Within r2SCAN+rVV10, a C atom (in C7H10NZr; bonded to H, 2 C and Zr; one of 5 alike) of the adsorbed product of the step O-Zr(C5H5)(NMe2)2* → O-Zr(C5H5)(NMeCH2)* + HNMe2 (earlier: ZrCp(NMe2)3 binds at O-H and loses NMe2 as HNMe2) on hydroxylated m-ZrO₂(1̄11) at a bridging OH coverage of 4.5 nm⁻² (surface concentration Γ = 0.75 nm⁻²) (remark: the product may have lower forms) is found to have an internuclear distance of the carbon-hydrogen bond of 1.08 angstrom, a d_min(C–C) of 1.41 angstrom, a longest C–C bond of 1.42 angstrom, an internuclear distance of the carbon-zirconium bond of 2.54 angstrom and a z coordinate relative to the highest non-hydrogen atom of the slab without adsorbate of 3.2 angstrom.
a single Sn adatom on β-Si3N4(10-10) with 4.5 NH2 and 4.5 NH per nm² (adsorption only, no surface reaction) was studied in r2SCAN+rVV10 (remark: this method missed its lab check; may include a change of the surface itself), where its energy released on adsorbing a free atom from vacuum (positive if exothermic) equals 1.44 eV.
Within RPBE on r2SCAN geometries, the recoil ejection of Cl from the surface of Si(110) with an on-top H monolayer (one per top Si) plus an additional 3.2 HCl per nm² (PKA: outermost Cl with 1 Cl–Si bond to the surface, direction: outward normal, cell: 1.25 nm², temperature: 0 K) (remark: the same calculation in r2SCAN missed its lab check on differences between elements' cohesive energies) is found to have a single-point removal energy of neutral Cl with no geometry optimization of 4.21 eV.
Within HSE06 + one-dimensional multiphonon theory, the N self-interstitial next to a substitutional In impurity at the Ga site (Nᵢ–In_Ga) in hexagonal gallium nitride (N↑ − N↓ equivalent to 1 μB at q = +2 and 2 μB at q = +1) (remark: the pair isn't bound at some charges; other routes probably dominate; such values missed their lab check badly, and real capture can be far faster) is found to have a σ_n (direct multiphonon, 300 K, q = +2) of 4.1e-22 cm², a σ_n (direct multiphonon, 150 K, q = +2) of 1.5e-23 cm², a σ_n (direct multiphonon, 450 K, q = +2) of 7.6e-21 cm², an electron capture coefficient C_n at 300 K by direct multiphonon capture, initial charge state +2 of 1.1e-14 cm³/s and a thermal activation energy of σ_n near 300 K, electron capture at q = +2 of 0.17 eV.
Within r2SCAN-D4//ωB97X-D3(BJ), the gas-phase formation of SiH₂(OH)₂ and HCl from SiH₂ClOH and H₂O by protonolysis (remark: the same calculation in ωB97M-V missed its lab check on activation energies) is found to have an activation enthalpy ΔH‡ at 298 K for the singlet pathway from isolated reactants of 57.7 kJ/mol.
Within HSE06, an As atom (bonded to 1 Ga at 2.47 Å, 1 As at 2.50 Å and 1 In at 2.65 Å; 5.1 Å from the defect's centre; 0.9 Å into the In0.5Ga0.5As from the interface) at a regular As-As bond with added F (charge -1; 0.2 Å into the In0.5Ga0.5As from the interface) in a stack of Al₂O₃/In₀.₅Ga₀.₅As(001) stack (As-terminated substrate) (remark: one small model of the interface; the alloy is an ordered stand-in; the passivant doesn't stay bonded at the defect) is found to have a ground-state As partial charge from intrinsic atomic orbitals of -0.13 e.
A substitutional Y impurity at the Al site next to a substitutional Ga impurity at the Al site (Y_Al–Ga_Al) in wurtzite aluminum nitride [P6₃mc] (charge +1, spin 1/2, about C1 symmetry, nucleus: Al with 4 N at 1.85 to 1.95 Å, 1.95 Å from the atom with the most spin) was studied in DD-PBE0 on HSE06 geometries, where its ²⁷Al C_Q equals 11.1 MHz and its net spin within the atom's Voronoi cell equals -0.002 electrons.
A free-standing 0.33 nm thick (101) film of Pt₂Si (diplatinum silicide) [I4/mmm] (3-atomic-layer slab, both surfaces Pt-terminated, unrelaxed spacing of 0.82 Å to the subsurface Si layer, T = 300 K, transport along [010]) was studied in RPBE on rescaled r2SCAN geometries (remark: not checked against measurements), where its ballistic conductance divided by width (G_b/W) equals 3.94 G₀/nm, its area-normalized ballistic conductance equals 0.918 ×10¹⁵ S/m², its bulk-normalized ballistic conductance per area equals 1.88 and its conductivity relative to bulk at the same constant relaxation time equals 1.45.
Within r2SCAN+rVV10, the reaction O-H* + MgCp2 → O-Mg(C5H5)* + CpH (first ligand exchange) on hydroxylated α-phase Al₂O₃(0001) at 5.1 terminal plus 5.1 bridging OH per nm² (lateral cell size 1.37 nm²) is found to have a slab HOMO energy vs. vacuum before reaction of -7.48 eV and a position of the initial slab's lowest empty electronic state relative to E_vac of -1.76 eV.
Within rev-vdW-DF2, an ordered monolayer of the phosphonic acid C11H23O3P (R-PO(OH)2 → RPO3H* + ½ H2, R = undec-10-enyl) on bare Ni(111) substrate (Γ = 3.21 molecules nm⁻², 1/cell) (remark: this kind of calculation missed its lab check; such tilts were far too large) is found to have a chain tilt angle from the surface normal of 58 degrees.
Within ωB97X-D3(BJ), the exchange reaction TaI₅(g) + GeH₄(g) → TaHI₄(g) + GeH₃I(g) is found to have a ΔS_r(T = 298 K, P = 1 bar) of 30.5 J/(mol K) and a zero-point energy difference (products minus reactants) of 3.4 kJ/mol.
Within r2SCAN+rVV10//rev-vdW-DF2, H₂O on I-precovered Mo(321) (6.3 I/nm²) (lateral cell area: 1.11 nm²) (remark: the same calculation in rev-vdW-DF2 missed its lab check on clean surfaces) is found to have an adsorption energy ΔE_ads (exothermic negative) of -0.76 eV and a change in E_ads with respect to the pristine surface (positive = less strongly bound) of 0.21 eV.
A Zn atom (bonded to 4 O and 1 H; to 4 O without the defect; 1.78 Å from the defect) at interstitial H (charge -1; as H on metal; nearest metals Zn at 1.7 Å, Zn at 1.8 Å, Zn at 1.9 Å, Ga at 3.5 Å and In at 3.5 Å) in amorphous In-Ga-Zn-O (In:Ga:Zn = 2:1:3) was studied in HSE06 on r2SCAN geometries (remark: such values missed their lab check; a learned potential made the glass; usually not the lowest form at this charge; includes a lasting rearrangement of the glass), where its ⁶⁷Zn C_Q equals -14.7 MHz.
Within G0W0@ωB97X-D3(BJ)//ωB97X-D3(BJ), gaseous SbCl2(OiPr) (name: dichloro(isopropoxo)antimony) is found to have a binding energy of the occupied level numbered 1 from the HOMO, degenerate sets counted once of 10.6 eV.
Al(N(CH₃)₂)* → Al* + N(CH₃)₂* on Al-terminated Ni₂Al₃(101̄1) was studied in optB88-vdW//rev-vdW-DF2 (remark: the same calculation in rev-vdW-DF2 missed its lab check), where its forward activation barrier from the adsorbed reactant equals 0.71 eV.
an individual Al adatom on Co(0001) at +3% (tensile) in-plane biaxial strain was studied in transition-state theory on r2SCAN+rVV10 with RPBE's prefactor (remark: not checked against measurements; only a scale, as the barrier is under 3 kT), where its k_hop per path along the easiest direction (T = 400 °C) equals 1.5e+11 s⁻¹.
An In atom (bonded to 5 O; 3.43 Å from the defect) at interstitial H (charge -1; as a hydroxyl; nearest metals Ga at 2.4 Å, Ga at 2.4 Å, Ga at 2.5 Å, In at 2.6 Å and Ga at 3.1 Å) in amorphous In-Ga oxide (In:Ga = 1:2) was studied in HSE06 on r2SCAN geometries (remark: such values missed their lab check, which had only other elements; a learned potential made the glass; metals trap two of the electrons, and in HSE06 such forms are almost never as stable as charge +1; includes a lasting rearrangement of the glass), where its ¹¹⁵In C_Q equals -229 MHz.
Within DLPNO-CCSD(T)/CBS//B3LYP-D4 plus ωB97M-V/SMD solvation, the aqueous cleavage of the Si-O bond of Si(CH3)2-O in the ring Si(CH3)2O(SiH2O) (a cluster model of a low-k organosilicate) by HF (3 further explicit waters, etchant at 1 mol/L, associative path) (remark: this method missed its lab check; the change with temperature is unreliable; a structure keeps a stray imaginary mode) is found to have a per-bond log10 TST rate (rate in s⁻¹) for 1 M etchant at T = 80 °C of 5.1.
A substitutional Ni impurity at the Al site (Ni_Al) in rhombohedral lanthanum aluminate [R3̄c] (N↑ − N↓ equivalent to 0 μB at q = +1 and 1 μB at q = 0) was studied in HSE06 (remark: such values missed their lab check), where its photoluminescence linewidth at 0 K for recombination of a conduction-band electron with the defect in charge state +1 equals 0.58 eV.
Within RPBE on r2SCAN geometries, a substitutional vanadium impurity at the Si site in NiSi₂ (nickel disilicide) [Fm3̄m] (remark: not checked against measurements) is found to have a dissolution energy of V with elemental bulk V and Si as reference states of 0.31 eV.
A substitutional Zr impurity at the Hf site next to a substitutional Sn impurity at the Hf site (Zr_Hf–Sn_Hf) in monoclinic hafnium oxide (charge 0, atom: O with 1 Sn at 2.05 Å, 1 Zr at 2.07 Å and 1 Hf at 2.13 Å, 2.0 Å from the defect) was studied in r2SCAN ΔSCF (remark: such values missed their lab check), where its O 1s binding energy shift with respect to the corresponding site in the pristine bulk equals 0.03 eV, its O 1s BE shift referenced to the mean over O sites in the pristine host equals -0.21 eV, its initial-state component of the oxygen 1s XPS chemical shift, referenced to the same crystallographic site in the defect-free host equals 0.14 eV and its final-state contribution to the O 1s core-level shift relative to the same site in the perfect crystal equals -0.11 eV.
the gas-phase ligand exchange MoCp2Cl2 + Al(CH3)3 → Mo(CH3)Cp2Cl + Al(CH3)2Cl was studied in transition-state theory with Eckart tunneling on r2SCAN-D4//ωB97X-D3(BJ) (remark: not checked against measurements; spin-contaminated; a far lower saddle may exist; another path may be far faster), where its log10 of the high-pressure-limit rate constant (cm³ molecule⁻¹ s⁻¹) at 100 °C equals -18.6, its log10 of the high-pressure-limit rate constant (cm³ molecule⁻¹ s⁻¹) at 200 °C equals -18.0, its log10 of the high-pressure-limit rate constant (cm³ molecule⁻¹ s⁻¹) at 300 °C equals -17.5 and its log10 of the high-pressure-limit rate constant (cm³ molecule⁻¹ s⁻¹) at 400 °C equals -17.2.
An O atom (bonded to 1 In and 3 Zn; 3.10 Å from the defect) at an O vacancy (charge 0; the missing O was bonded to 1 In and 3 Zn; nearest metals In at 1.7 Å, Zn at 1.8 Å, Zn at 2.1 Å, Zn at 2.5 Å and In at 3.3 Å) in amorphous indium zinc oxide with an atomic In:Zn ratio of 1:3 was studied in HSE06 on r2SCAN geometries (remark: such values missed their lab check; a learned potential made the glass; it may ionize in a larger cell), where its C_Q(¹⁷O) equals -1.85 MHz.
Zn on B's site in cubic BAs [F-43m] (in its lowest form at each charge) was studied in HSE06 (remark: not checked against measurements), where its (0/-) CTL above the VBM equals 0.04 eV, its pressure coefficient of the energy separation from the VBM up to the (0/-1) level equals -1 meV/GPa and its pressure coefficient of the energy separation from the (0/-1) level up to the CBM equals -6 meV/GPa.